First-principles data

With PET-MAD-S 1.6 (machine-learned potential), we obtain for Al4P3N (space group P-43m) an E_form of -0.77 eV per atom.
Calculations on As1 Sc2 Sn1 (space group R3̄m) with DFT (LDA) (remark: doubtful: it includes the strain energy of another functional's geometry) yield an E_form of -1.02 eV per atom.
Calculations on Au1 Cu1 Ta1 Zn1 (space group F4̄3m) with r²SCAN+SOC yield an E_form of 0.04 eV per atom.
With DFT (PBEsol), we obtain for Ga1 In4 Sb5 (space group I4̄) an E_form of -0.08 eV per atom.
With DFT (r2SCAN), we obtain for C3 Ta1 V5 (space group R3) an E_form of -0.59 eV per atom.
With MACE-MPA-0 (machine-learned potential), we obtain for Co1 Ni3 (space group R3̄m) an E_form of 0.00 eV per atom.
Calculations on B4 V1 W2 (space group Immm) with DFT (PBEsol) yield an E_form of -0.57 eV per atom.
Calculations on CaInLaGa (space group F-43m) with OFR2 yield an E_form of -0.53 eV per atom.
With MACE-MPA-0 (machine-learned potential), we obtain for Ba2AuAs (space group R3m) an E_form of -0.89 eV per atom.
With hybrid DFT (HSE06), we obtain for Cr1 Li1 O2 (space group Cmcm) an E_form of -2.30 eV per atom.
With r²SCAN+D3(BJ), we obtain for InSb3SeTe5 (space group R3m) an E_form of -0.23 eV per atom.
Calculations on Al3 N3 O4 Si2 (space group I4̄m2) with r²SCAN+D3(BJ)-ATM (remark: doubtful: it includes the strain energy of another functional's geometry) yield an E_form of -1.43 eV per atom.
With PET-OMat-S (machine-learned potential), we obtain for HfV3P2 (space group I4mm) an E_form of -0.86 eV per atom.
With SevenNet-0 (machine-learned potential), we obtain for MgSeF (space group C2/m) an E_form of -2.02 eV per atom.
With r²SCAN+rVV10, we obtain for Ca2 Cd3 O6 Sr1 (space group C2/m) an E_form of -2.26 eV per atom.
Calculations on B4 Ti1 Y1 (space group Pmmm) (1 + 1 superlattice) with DFT (r2SCAN) yield an E_form of -0.78 eV per atom.